First-principles data

CHCHCHC adsorbed on Ru(0001) precovered with 11.8 O per nm², 1.02 nm² cell by rev-vdW-DF2 (remark: this method missed its lab check on clean surfaces) => formation energy with CH4(g) and H2(g) as reference states 5.41 eV, weakening of adsorption relative to the clean surface (positive if weaker) 2.40 eV
Mn at the Σ5 (210)[001] symmetric tilt grain boundary of Rh (fcc), GB solute coverage = 1.24 atoms nm⁻² by PBEsol (remark: the same calculation in r2SCAN missed its lab check; the functionals disagree on the sign) => segregation energy at the most favorable segregation site, referenced to the lowest-energy bulk Rh site (negative means segregation is favorable) 0.15 eV
glassy InGaZnO4, O atom (bonded to 1 Ga and 2 Zn at 1.83 to 2.05 Å), quenched structure 6, no defects by r2SCAN (remark: such values missed their lab check; a learned potential made the glass) => ¹⁷O QCC (C_Q) 3.85 MHz, asymmetry parameter of the nuclear quadrupole interaction 0.77
γ-TiAl(110) (Al termination) with a CN adlayer, surface cell area 1.37 nm² by RPBE//rev-vdW-DF2 (remark: not checked against measurements; the surface itself rearranges; at best metastable in rev-vdW-DF2; may be far too high, as forms that rebuild the surface were set aside) => adsorbate formation energy, averaged over all adsorbates at 14.6/nm², with respect to CH4(g), NH3(g) and H2(g) 2.30 eV
4H-silicon carbide, point defect Sb_Si, 4H polytype, Si(h) site, q = +1, no phonon-carrier scattering, defect concentration 1×10²⁰ cm⁻³, directionally averaged by PBEsol (partly with r2SCAN force constants) + T-matrix and Boltzmann transport (remark: the same calculation in r2SCAN missed its lab check on dopants that give free carriers; the defect's scattering is probably a little low; from a small supercell, whose images affect the defect strongly) => reduction in lattice thermal conductivity at 300 K 63 %, 300 K thermal resistivity rise due to defects 4.0 m K/kW
wurtzite-type AlN with magnesium substituted on 4.17% and germanium on 4.17% of the cation sites, fully relaxed, single Al44Mg2Ge2N48 SQS by r2SCAN+rVV10 => mean Z* of N normal to the c axis -2.52 e, mean BEC of N along c -2.67 e
orthorhombic Ni2Si (dinickel silicide) [Pnma, #62], (1 0 2) facet, outer planes as cut: Ni2/Ni2/Ni/Ni at depths of 0.0/0.3/0.8/1.2 Å, axes: 5.0 × 3.7 × 7.0 Å by rev-vdW-DF2 (remark: not checked against measurements) => E_vac − EF 5.0 eV; vs experiment: Ni2Si (Pnma): work function 4.79 eV (polycrystal)
amorphous 1:3:6 indium-gallium-zinc oxide, Zn atom (bonded to 4 O at 1.93 to 2.00 Å), quenched structure 4, no defects by r2SCAN with semicore states (remark: such values missed their lab check; a learned potential made the glass) => ⁶⁷Zn NMR quadrupolar coupling parameter C_Q 8.5 MHz
the gas-phase dissociative ionization e⁻ + SnH3(NCO) → SnH2(NCO)⁺ + H + 2 e⁻ by PBE0-D3(BJ)//ωB97X-D3(BJ) (remark: not checked against measurements) => thermochemical threshold Eth(0 K) 10.81 eV
a-In-Ga-Zn-O (In:Ga:Zn = 3:1:1) containing an O_i defect, at a site where it rests at charge 0 as a peroxide ion, with O bonded to In at 2.16 Å, In at 2.19 Å, and O bonded to In at 2.16 Å, In at 2.19 Å, Zn at 2.48 Å by HSE06 (remark: a learned potential made the glass; not checked against measurements, and a related check on crystals missed; the RPA puts such levels lower in energy; one site in one model) => (0/2−) charge transition level below the CBM 0.64 eV
adatom of silicon on the Si-terminated (001) facet of RhSi in the MnP structure, bulk-terminated, minimum-surface-energy termination by RPBE (remark: not checked against measurements; its lowest form is Si vacancy plus 2 × Si adatom; a lower form of the defect may exist; this ideal face wouldn't be stable in equilibrium) => 300 °C effective formation energy referred to the bulk crystal at stoichiometry -0.25 eV
hydroxylated monoclinic ZrO2(-111), with 4.5 bridging OH per nm², tetrakis(dimethylamido)hafnium adsorbed on a full inhibitor layer of ethanol (bound by EtOH + OH* → C2H5O* + H2O; 4.5 per nm²), less one molecule per cell,, 1.33 nm² cell, gas at 10 Pa by transition-state theory on optB88-vdW//r2SCAN+rVV10 (remark: not checked against measurements; with estimated vibrations) => log10 of the equilibrium site occupancy (fraction of sites) by the intact molecule at 250 °C, neglecting reactions -6.8